Computed values

Task: estimate the B2GP-PLYP-D3(BJ)//ωB97X-D3(BJ) result for the gas-phase dissociative electron attachment e⁻ + Hf(NH2)(NMe2)2 → Hf(NH2)(NMe2) + NMe2⁻ (remark: not checked against measurements).
Answer: thermochemical threshold at 0 K 3.36 eV